DFT results

compound; system; method; remark; oxygen-17 quadrupolar coupling C_Q [MHz]
InGaZnO₄ in a low-density amorphous state at 5.53 g/cm³; "O atom (bonded to 1 In, 1 Ga and 1 Zn; 2.44 Å from the defect) at an O vacancy holding one H (charge -1; as H on metal; the missing O was bonded to 1 Ga and 2 Zn; nearest metals Ga at 1.6 Å, Zn at 2.4 Å, Zn at 2.8 Å, Zn at 3.3 Å and Ga at 3.3 Å)"; LAK on r2SCAN geometries; "such values missed their lab check; a learned potential made the glass; metals trap two of the electrons, and in HSE06 such forms are almost never as stable as charge +1"; 4.01